Computed values

Ag2ZnSnS4 [I-42m] was studied in DFT-r2SCAN, where its a-axis lattice thermal conductivity at room temperature (r2SCAN, phonon BTE) equals 1.58 W m-1 K-1, its r2SCAN lattice thermal conductivity κ_L in the b direction at room temperature from the phonon Boltzmann equation equals 1.58 W m-1 K-1, its c-axis lattice thermal conductivity at room temperature from the Boltzmann transport equation with r2SCAN equals 0.84 W m-1 K-1, its phonon mean free path at 50% cumulative lattice thermal conductivity at room temperature (BTE, r2SCAN) equals 7.4 nm, its mean κ_lat at room temperature with no phonon–isotope scattering (r2SCAN phonon BTE) equals 1.34 W m-1 K-1 and its four-phonon scattering fraction for heat-carrying modes at room temperature from the Boltzmann transport equation with r2SCAN equals 31.8 %.